[HSE06] trigonal Mn₁₆BeSr₇F₄₈ (No. 157) (remark: the magnetic order is undecided): net magnetization = 0.00 μB per atom
[r²SCAN] Ru2HfAl (Fm-3m), (111) surface: surface energy γ = 2.69 J/m²
[r²SCAN] YPd2 (I4/mmm): V/N = 19.4 Å^3/atom
[an estimate of Ce³⁺'s light (r2SCAN+U ΔSCF and a learned potential's force constants, scaled to measurement)] CaCN2 (R-3m): estimated Eem (Ce³⁺, 5d→4f) = 2.79 eV
[HSE06] LiGeS2 (P-1): net magnetization = 0.00 μB per atom
[r²SCAN] monoclinic Zr₃Sc₂C₃O₃(001) surface (No. 11): work function Φ = 5.02 eV
[r²SCAN] Tl2Bi3Te5 (R-3m): net magnetization = 0.00 μB per atom
[r2SCAN+rVV10] HfSnSe4 (Pmc21): bulk modulus K = 32 GPa
[r²SCAN] cubic Ru₂NbZr (No. 225): modulus of rigidity = 56 GPa, Young's modulus = 155 GPa
[optB86b-vdW] tetragonal Al₂CsSbTe₂ (No. 115): net magnetization = 0.00 μB per atom
[r2SCAN+rVV10, against HSE06's band edges] orthorhombic Be₂PoTe (No. 26), interstitial H atom (Hᵢ): donor level below the CBM = 2.02 eV, acceptor charge transition level referenced to the VBM = 0.36 eV, min(ET − EV, EC − ET) for the deepest defect level = 0.36 eV, formation energy of H_i⁺ at the VBM = 1.76 eV
[r²SCAN] monoclinic TcSi₂₂O₄₈S (No. 5): calculated energy band gap = 1.42 eV
[the study of a defect (r2SCAN, along one configuration coordinate)] cubic FeSi₇H₆ (No. 215), substitutional Mn impurity at the Fe site (MnFe): width of the acceptor-related luminescence band at room temperature = 0.42 eV, total Huang-Rhys (HR) factor of the defect centre = 5.8
[r²SCAN] tetragonal HgY₈La₂N₁₀ (No. 139): V/N = 16.3 Å^3/atom
[r²SCAN] cubic Cr₃Se₄ (No. 227): net magnetization = 1.43 μB per atom
[r2SCANh] RaYZn7Sc15O32 (R3m): V/N = 12.4 Å^3/atom
[r2SCAN+U] tetragonal Mo₂Y₂O₇ (No. 88): bulk modulus K = 195 GPa
[optB86b-vdW] orthorhombic SnSe (No. 62): ΔHf = -0.47 eV/atom [lab value: formation enthalpy = -88.7 kJ/mol (298.15 K)]
[RPBE] orthorhombic CoCaSi₂(010) surface (No. 63): RPBE adsorption energy of N = -0.84 eV
[PBEsol] orthorhombic AlRuTi₂ (No. 51): modulus of rigidity = 57 GPa, Young's modulus = 154 GPa
[r²SCAN] Cu24Al7As (Pm-3m), dilute As solute: dopant heat of solution ΔH_sol = 0.54 eV, dopant ΔH_sol at saturation = 1.18 eV, change in supercell volume induced by a single dopant atom = 2.5 Å³, solute-vacancy binding energy = 0.25 eV
[r²SCAN] orthorhombic Ga₂Pd₃La₂ (No. 63): net magnetization = 0.00 μB per atom
[r²SCAN] CsLi2NbS4 (Ama2): V/N = 28.8 Å^3/atom
[r2SCAN+rVV10] Ag2Te2Se (R-3m), neutral Ag vacancy: change in net spin moment caused by a single vacancy = 0.00 μB
[r²SCAN] NaY7Ag2Si6As4 (Cm): density = 5.01 g/cc, decomposition energy (negative if stable) = 47 meV atom⁻¹, cohesive energy per atom = 4.75 eV/atom, DOS at EF = 0.27 per eV per atom
[r²SCAN] trigonal TaZnAsO₆ (No. 149): V/N = 10.8 Å^3/atom
[r²SCAN] monoclinic WY₂O₆: bulk modulus K = 165 GPa
[r²SCAN] tetragonal NiSrBN (No. 129): modulus of rigidity = 63 GPa, Young's modulus = 160 GPa
[r²SCAN] orthorhombic Al₂BeSiN₄ (No. 20), neutral missing N atom (VN), N-rich: defect formation enthalpy ΔHf = 5.99 eV
[r²SCAN] hexagonal Ni₂Fe₃Mn₃Zr₄ (No. 194): average energy of a set of vacancies = 2.22 eV
[r2SCAN+D4] hexagonal MoS (No. 176): modulus of rigidity = 22 GPa, Young's modulus = 55 GPa
[r²SCAN] Na2Hf5Sn2B8 (P-3m1): surface area fraction of the dominant form on the equilibrium crystal shape = 75 %, Wulff shape elongation = 1